Simulation summary

Ca3TeSe2 [P-3m1] / r²SCAN and r²SCAN+rVV10 / ω<sub>LO</sub>,max: 254 cm⁻¹
VMg<sub>2</sub>BiO<sub>6</sub> [Pnma] / r2SCAN meta-GGA / ω<sub>LO</sub>,max: 970 cm⁻¹
Na<sub>2</sub>KP<sub>3</sub>O<sub>9</sub> [P-1] / r2SCAN meta-GGA / ω<sub>LO</sub>,max: 1352 cm⁻¹
P-copper tungsten sulfide / r²SCAN and r²SCAN+rVV10 / ω<sub>LO</sub>,max: 456 cm⁻¹
CdAg<sub>2</sub>SiTe<sub>3</sub>Se [Cm] / r²SCAN and r²SCAN+rVV10 / ω<sub>LO</sub>,max: 390 cm⁻¹
CuCdAlS3 [Cm] / r2SCAN meta-GGA / ω<sub>LO</sub>,max: 502 cm⁻¹
SrPO<sub>3</sub>F (strontium monofluorophosphate) [P2<sub>1</sub>/c] / r2SCAN meta-GGA / ω<sub>LO</sub>,max: 1257 cm⁻¹
Be2GeSiN4 [I-4] / r2SCAN meta-GGA / ω<sub>LO</sub>,max: 1022 cm⁻¹
Mo<sub>3</sub>FeS<sub>4</sub> [P-1] / r²SCAN and PBEsol+U / ω<sub>LO</sub>,max: 408 cm⁻¹
rhombohedral BaSr(SeO3)2 [R-3] / r2SCAN meta-GGA / ω<sub>LO</sub>,max: 809 cm⁻¹
low-temperature monoclinic barium bismuthate [P2<sub>1</sub>/c] / r2SCAN meta-GGA / ω<sub>LO</sub>,max: 526 cm⁻¹
Ti(IO<sub>3</sub>)<sub>4</sub> (titanium(IV) iodate) [P-1] / r2SCAN meta-GGA / ω<sub>LO</sub>,max: 877 cm⁻¹
layered perovskite TiLaKO<sub>4</sub> / r2SCAN meta-GGA / ω<sub>LO</sub>,max: 887 cm⁻¹
FeSr<sub>2</sub>SbO<sub>6</sub> [C2/m] / r²SCAN+U and HSE06 / ω<sub>LO</sub>,max: 752 cm⁻¹
Ca2MnTaO6 [P21/m] / r²SCAN+U and HSE06 / ω<sub>LO</sub>,max: 781 cm⁻¹
In<sub>2</sub>Ba<sub>4</sub>Se<sub>2</sub>S<sub>5</sub> [P4/mbm] / r²SCAN and r²SCAN+rVV10 / ω<sub>LO</sub>,max: 367 cm⁻¹
Cs2Te2 [Pbam] / r²SCAN and r²SCAN+rVV10 / ω<sub>LO</sub>,max: 99 cm⁻¹
Ti<sub>2</sub>ZrO<sub>6</sub> [Cm] / r2SCAN meta-GGA / ω<sub>LO</sub>,max: 878 cm⁻¹
tetragonal niobyl phosphate / r2SCAN meta-GGA / ω<sub>LO</sub>,max: 1227 cm⁻¹
MoSc<sub>3</sub>O<sub>6</sub> [R-3] / r²SCAN+U and HSE06 / ω<sub>LO</sub>,max: 724 cm⁻¹
rhombohedral potassium iodate / r2SCAN meta-GGA / ω<sub>LO</sub>,max: 807 cm⁻¹
SrCo<sub>2</sub>P<sub>2</sub>O<sub>8</sub> [P-1] / r²SCAN+U and HSE06 / ω<sub>LO</sub>,max: 1186 cm⁻¹
Mg2In3CrS8 [R-3m] / r²SCAN and HSE06 / ω<sub>LO</sub>,max: 396 cm⁻¹
monazite lanthanum orthophosphate / r2SCAN meta-GGA / ω<sub>LO</sub>,max: 1162 cm⁻¹